r²SCAN+U gives Li2NpSnCl8 [P-1] a calculated electronic band gap of 1.4 eV.